When FrCmSe2 (R-3m, No. 166) is calculated with r2SCAN+rVV10, the valence-band hole effective mass within the ab plane is 0.63 m_0 and the effective hole mass along the crystallographic c axis is 8.8 m_0.